Computed values

compound, system, functional, remark, result
Al(acac)(CH3)2/Rh(100) adsorption complex, acac: acetylacetonate, rev-vdW-DF2, -, "change in zero-point vibrational energy (ZPVE) upon adsorption -0.06 eV; net Bader charge of the adsorbate -0.48 e; adsorbate-induced work function change, one adsorbate per 1.82 nm² -0.50 eV; ω_max of the adsorbate (harmonic) 3062 cm^-1"
Al(C2H5)2(acac)* on Al–Ru-terminated RuAl(110), acac: acetylacetonate, rev-vdW-DF2, -, "change in zero-point vibrational energy (ZPVE) upon adsorption -0.05 eV; net Bader charge of the adsorbate -1.00 e; adsorbate-induced work function change, one adsorbate per 1.77 nm² -0.52 eV; ω_max of the adsorbate (harmonic) 3033 cm^-1"
adsorbed CoH(PF3)4 on Co/Si-terminated CoSi2(110), -, rev-vdW-DF2, -, "change in zero-point vibrational energy (ZPVE) upon adsorption 0.01 eV; net Bader charge of the adsorbate -0.14 e; adsorbate-induced work function change, one adsorbate per 1.62 nm² -0.07 eV; ω_max of the adsorbate (harmonic) 1905 cm^-1"
adsorbed SiH3OCH(CH3)2 on Si/Ti-terminated Ti5Si3(0001), -, rev-vdW-DF2, the program warned about an electronic state, "change in zero-point vibrational energy (ZPVE) upon adsorption 0.01 eV; net Bader charge of the adsorbate -0.93 e; adsorbate-induced work function change, one adsorbate per 1.44 nm² -0.34 eV; ω_max of the adsorbate (harmonic) 3019 cm^-1"
AlH2I adsorbed on Al-terminated Ni2Al3(10-11), -, rev-vdW-DF2, -, "change in zero-point vibrational energy (ZPVE) upon adsorption 0.04 eV; net Bader charge of the adsorbate -1.16 e; adsorbate-induced work function change, one adsorbate per 1.21 nm² 0.44 eV; ω_max of the adsorbate (harmonic) 1841 cm^-1"
H2O adsorbed on Al/Cu-terminated η2-CuAl(001) (axes b < c < a), -, rev-vdW-DF2, -, "change in zero-point vibrational energy (ZPVE) upon adsorption 0.08 eV; net Bader charge of the adsorbate -0.13 e; adsorbate-induced work function change, one adsorbate per 1.23 nm² -0.29 eV; ω_max of the adsorbate (harmonic) 3536 cm^-1"
SiF2(ads) on Ir(100), -, rev-vdW-DF2, -, "change in zero-point vibrational energy (ZPVE) upon adsorption 0.06 eV; net Bader charge of the adsorbate 0.59 e; adsorbate-induced work function change, one adsorbate per 1.19 nm² 0.27 eV; ω_max of the adsorbate (harmonic) 865 cm^-1"
adsorbed CH3Cl on Hf/N-terminated HfN(100), -, rev-vdW-DF2, -, "change in zero-point vibrational energy (ZPVE) upon adsorption 0.01 eV; net Bader charge of the adsorbate -0.10 e; adsorbate-induced work function change, one adsorbate per 1.03 nm² -0.32 eV; ω_max of the adsorbate (harmonic) 3077 cm^-1"
Ir(C2H4)2Cp adsorbed on Si-terminated IrSi(011) (axes b < a < c), -, rev-vdW-DF2, -, "change in zero-point vibrational energy (ZPVE) upon adsorption 0.01 eV; net Bader charge of the adsorbate -0.82 e; adsorbate-induced work function change, one adsorbate per 1.57 nm² -0.72 eV"
adsorbed AlH2(Me-amd) on cobalt (0001), "Me-amd: N,N'-dimethylacetamidinate", rev-vdW-DF2, -, "change in zero-point vibrational energy (ZPVE) upon adsorption 0.02 eV; net Bader charge of the adsorbate 0.25 e; adsorbate-induced work function change, one adsorbate per 0.85 nm² -1.44 eV; ω_max of the adsorbate (harmonic) 3076 cm^-1"
Al(N(CH3)2)Cl2 adsorbed on Al/Cu-terminated θ-CuAl2(101), -, rev-vdW-DF2, -, "change in zero-point vibrational energy (ZPVE) upon adsorption 0.02 eV; net Bader charge of the adsorbate -0.28 e; adsorbate-induced work function change, one adsorbate per 1.41 nm² 0.23 eV; ω_max of the adsorbate (harmonic) 3015 cm^-1"
Ni(dmap)2 adsorbed on Al-terminated NiAl(100), dmap: 1-dimethylamino-2-propoxide, rev-vdW-DF2, a bond is so stretched that an adsorbate may be little more than its pieces, "change in zero-point vibrational energy (ZPVE) upon adsorption -0.01 eV; net Bader charge of the adsorbate -2.88 e; adsorbate-induced work function change, one adsorbate per 1.49 nm² -1.52 eV; ω_max of the adsorbate (harmonic) 3093 cm^-1"